O2 S1 Sc1 Y1 in P4mm, tetragonal, evaluated at temperature T = 300 K by DFT-r2SCAN => 100 × F_cubic/F_harmonic at classical thermal displacements 14, four-phonon share of heat-carrying phonon scattering in per cent 8, percentage contribution of tunneling to thermal conductivity 1
Eu1 O6 Sb1 Sn1 in P312, trigonal, evaluated at temperature T = 300 K by DFT-r2SCAN => 100 × F_cubic/F_harmonic at classical thermal displacements 14, four-phonon share of heat-carrying phonon scattering in per cent 3, percentage contribution of tunneling to thermal conductivity 2
Se2 Te1 in C2, monoclinic, evaluated at temperature T = 600 K by r²SCAN+rVV10 => 100 × F_cubic/F_harmonic at classical thermal displacements 28, four-phonon share of heat-carrying phonon scattering in per cent 15, percentage contribution of tunneling to thermal conductivity 7
Na3Ca2TaO6 in Fddd, at 300 K by DFT-r2SCAN => 100 × F_cubic/F_harmonic at classical thermal displacements 17, four-phonon share of heat-carrying phonon scattering in per cent 9, percentage contribution of tunneling to thermal conductivity 9
ZnSnSbP in I212121, at 300 K by r²SCAN+rVV10 => 100 × F_cubic/F_harmonic at classical thermal displacements 18, four-phonon share of heat-carrying phonon scattering in per cent 14, percentage contribution of tunneling to thermal conductivity 1
F6 Ga1 Ru1 in R-3, rhombohedral, evaluated at temperature T = 600 K by DFT-r2SCAN => 100 × F_cubic/F_harmonic at classical thermal displacements 26, four-phonon share of heat-carrying phonon scattering in per cent 13, percentage contribution of tunneling to thermal conductivity 10
Ba3 Mn1 O9 Sn2 in P-3m1, trigonal, evaluated at temperature T = 600 K by r²SCAN+U => 100 × F_cubic/F_harmonic at classical thermal displacements 22, four-phonon share of heat-carrying phonon scattering in per cent 10, percentage contribution of tunneling to thermal conductivity 19
O11 Se2 V2 in C2/c, monoclinic, evaluated at temperature T = 600 K by DFT-r2SCAN => 100 × F_cubic/F_harmonic at classical thermal displacements 22, four-phonon share of heat-carrying phonon scattering in per cent 20, percentage contribution of tunneling to thermal conductivity 38